Computed values

Formula  Space group  Case  Functional  Result  experiment
SnO2(0001)  P3_121  slab thickness = 10.4 Å  r2SCAN  CBM depth below vacuum 5.46 eV  SnO2 (rutile, P42/mnm): electron affinity 4.5 eV (approximate, from conduction band minimum versus vacuum)
Ca2FeO3Cl  P4/nmm  -  PBE+D3(BJ)  net magnetic moment μ 0.60 μ_B/atom  -
V2PAsS6  Cm  -  PBE+D3(BJ)  lattice parameter along the a axis 5.965 Å; unit-cell parameter b 10.64 Å; lattice constant c 6.451 Å; theoretical density 3.445 g/cm3; mean nearest-neighbour distance 2.227 Å; conventional-cell β 109.5 deg  -
SnO  Pmn2_1  isolated sheet, 4-layer slab  PBE+D3(BJ)  CBM depth below vacuum 3.38 eV  SnO (P4/nmm): electron affinity 3.8 eV (printed film about 4 nm thick, UPS)